{"formula": "Hf-Cu-Ga compound Hf2Cu2Ga3", "sg": "C2/m", "xc": "r²SCAN", "spectral reflectance R(λ) at 450 nm [%]": 50, "spectral reflectance R(λ) at 550 nm [%]": 51, "spectral reflectance R(λ) at 633 nm [%]": 51, "spectral reflectance R(λ) at 650 nm [%]": 51}
{"formula": "LaY2In2", "sg": "Cmcm", "xc": "r²SCAN", "spectral reflectance R(λ) at 450 nm [%]": 57, "spectral reflectance R(λ) at 550 nm [%]": 57, "spectral reflectance R(λ) at 633 nm [%]": 61, "spectral reflectance R(λ) at 650 nm [%]": 61}
{"formula": "NdNi2B2C", "sg": "I4/mmm", "xc": "r²SCAN", "spectral reflectance R(λ) at 450 nm [%]": 54, "spectral reflectance R(λ) at 550 nm [%]": 49, "spectral reflectance R(λ) at 633 nm [%]": 47, "spectral reflectance R(λ) at 650 nm [%]": 47}
{"formula": "Ba-Mg-Al compound Ba2Mg6Al", "sg": "C2/m", "xc": "r²SCAN", "spectral reflectance R(λ) at 450 nm [%]": 64, "spectral reflectance R(λ) at 550 nm [%]": 65, "spectral reflectance R(λ) at 633 nm [%]": 65, "spectral reflectance R(λ) at 650 nm [%]": 65}
{"formula": "Ti-Co-Ga compound Ti2Co4Ga3", "sg": "P-3m1", "xc": "r²SCAN", "spectral reflectance R(λ) at 450 nm [%]": 55, "spectral reflectance R(λ) at 550 nm [%]": 53, "spectral reflectance R(λ) at 633 nm [%]": 52, "spectral reflectance R(λ) at 650 nm [%]": 50}
{"formula": "Sr2Al3Ge4", "sg": "Cmce", "xc": "r²SCAN", "spectral reflectance R(λ) at 450 nm [%]": 59, "spectral reflectance R(λ) at 550 nm [%]": 61, "spectral reflectance R(λ) at 633 nm [%]": 61, "spectral reflectance R(λ) at 650 nm [%]": 60}
{"formula": "Ta-V-Os compound Ta6VOs", "sg": "I4/mmm", "xc": "r²SCAN", "spectral reflectance R(λ) at 450 nm [%]": 52, "spectral reflectance R(λ) at 550 nm [%]": 53, "spectral reflectance R(λ) at 633 nm [%]": 55, "spectral reflectance R(λ) at 650 nm [%]": 56}
{"formula": "Ca-Zn-Ga compound CaZn2Ga3", "sg": "P6/mmm", "xc": "r²SCAN", "spectral reflectance R(λ) at 450 nm [%]": 72, "spectral reflectance R(λ) at 550 nm [%]": 63, "spectral reflectance R(λ) at 633 nm [%]": 64, "spectral reflectance R(λ) at 650 nm [%]": 64}